Q: What does EAM (force field) give for WMo$_{6}$ (space group Fmmm, orthorhombic) (-1% isotropic strain within the (010) plane)?
A: The strain energy per atom is 4.734 meV atom⁻¹ and the average in-plane normal stress (+ tensile, − compressive) is -4.917 GPa.

Task: estimate the PBE result for InGaSbN$_{3}$ (space group I4mm, tetragonal).
Answer: calculated E$_{gap}$ 0.00 eV